{"compound": "MoPdSe4", "space_group": "P21/c", "method": "mBEEF", "E_f [eV per atom]": -0.17}